r²SCAN+rVV10 run on HCl-adsorbed hydroxylated hexagonal La2O3(0001) (3.3 HCl nm⁻², rearranged OH termination), surface unit cell of 1.20 nm² (remark: a rebuilt layer, which a real surface needn't reach; from a provisional projection) finished: mean Cl-La ICOHP (added Cl bonded to 2 La) = -2.48 eV, mean Cl-La bond order ICOBI (added Cl bonded to 2 La) = 0.41